DFT results

| Crystal | Symmetry | System | Functional | Remark | Result |
|---|---|---|---|---|---|
| B segregant at the N-terminated Cu(111)/TiN(111) coincidence interface | - | solute coverage 1 atom per 0.66 nm², 4:3 coincidence cell, 30° rotation, TiN strained -2.4% and -2.4% | r2SCAN meta-GGA | not checked against measurements; an idealized interface, with no sites tried inside the TiN | segregation energy from an interstitial site in bulk Cu (negative if bound) (most stable site) -1.48 eV |
| amorphous multicomponent oxide with In, Ga and Zn cations in a mole ratio of 1:3:2 | - | O atom (bonded to 1 In and 2 Ga; 2.98 Å from the defect) at interstitial H (charge +1; as a hydroxyl; nearest metals Zn at 2.5 Å, In at 2.5 Å, Ga at 2.5 Å, Zn at 2.6 Å and In at 2.7 Å) | r2SCAN meta-GGA | such values missed their lab check; a learned potential made the glass | quadrupole coupling C_Q of ¹⁷O 5.41 MHz; field-gradient asymmetry η 0.17 |
| clean (110) facet of W | - | reaction [S]* + TaCl5 → Cl* + [S]TaCl4* at a full inhibitor layer of butanethiol (bound by BuSH → C4H9* + S* + ½ H2; 2.7 per nm²), surface cell area 1.48 nm² | r2SCAN+rVV10 | an unconfirmed saddle | reacting Ta-S distance at the transition state 2.43 Å; reacting Ta-Cl distance at the transition state 3.14 Å; reacting Cl-W distance at the transition state 2.43 Å |
| gas-phase reaction Hf(CH3O)3Cp + SiH(OSiH3)3 → Hf(Si(OSiH3)3)(CH3O)2Cp + CH3OH | - | second reactant: a molecular model of a hydride; surface modeled: silica | transition-state theory with Eckart tunneling on PW6B95-D3(BJ)//ωB97X-D3(BJ) | not checked against measurements | log10 of the rate constant in cm³ molecule⁻¹ s⁻¹ (100 °C, high-pressure limit) -37.5; log10 of the rate constant in cm³ molecule⁻¹ s⁻¹ (200 °C, high-pressure limit) -33.1; log10 of the rate constant in cm³ molecule⁻¹ s⁻¹ (300 °C, high-pressure limit) -30.3; log10 of the rate constant in cm³ molecule⁻¹ s⁻¹ (400 °C, high-pressure limit) -28.2 |
| 4H-silicon carbide | - | substitutional platinum impurity at the carbon site, 4H polytype, quasi-cubic C site, charge q = 0, defect density 1 × 10²⁰ cm⁻³, orientation-averaged | HSE06 (partly with r2SCAN force constants) + T-matrix and Boltzmann transport | the same calculation in r2SCAN missed its lab check; from a small supercell, whose images affect the defect strongly | lattice thermal conductivity at 200 K 150 W/(m K); lattice thermal conductivity at 400 K 96.9 W/(m K); lattice thermal conductivity at 600 K 74.8 W/(m K) |
| rutile-type TiO₂ with 2 substitutional Al on the Ti sublattice and 1 vacancy on the O sublattice per 16-formula-unit cell | - | single-domain epitaxial (001) film at 0 K, biaxial strain of -1%, fixed cell, most stable of the arrangements tested, Cm phase, ideal rutile frame with a ≤ b | DFT (PBEsol) | the same calculation in r2SCAN+rVV10 missed its lab check; the rutile cell can't hold a distortion that may lower it; a very soft mode makes the permittivity uncertain normal to the film; functionals disagree on whether it's polar; the cell is polar, so this may be a frozen ferroelectric's response; undoped rutile TiO2 comes out much too soft | mean static permittivity 311; static permittivity normal to the film 740; static permittivity along a 98.9; static permittivity along b 98.9; static permittivity along c 740 |
| HZO (HfZrO₄) | Pc | substitutional copper impurity at the hafnium site, total magnetic moment 3 μB for q = 0 and 2 μB for q = -1 | HSE06 hybrid DFT | the same atoms are lower as another defect; the spin is unsure | transition level above valence band (0/-1) 1.04 eV; transition level below conduction band (0/-1) 4.57 eV |
| first intermediate in silicon nitride etching by aqueous HCl, modeled as Si-N cleavage in the Si(NH₂)₂(OH)-NHSiH₃ cluster | - | 3 further explicit waters, etchant at 1 mol/L, its parts already together, associative path; at this point: adduct | B3LYP-D4/C-PCM | - | Si-N distance (bond to the leaving group) 1.732 Å |